Compound; Symmetry; Method; Remark; Result; expt.
molybdenum tungsten telluride Mo3WTe8; Imm2, No. 44; vdW-DF-cx; doubtful: it includes the strain energy of another functional's geometry; enthalpy of formation -0.18 eV per atom; -
monoclinic InSe; -; HSE06+D3(BJ); doubtful: it includes the strain energy of another functional's geometry; enthalpy of formation -0.60 eV per atom; InSe (phase not stated): formation enthalpy -28 kcal/mol, or -0.607 eV/atom (298 K)
H2Mg2O3; P-3m1, No. 164; HSE06+D3(BJ); -; calculated direct band gap 5.610 eV; -
MnFeNi4Ga2 intermetallic; P4/mmm, No. 123; PBEsol+SOC; -; calculated E_g 0.00 eV; -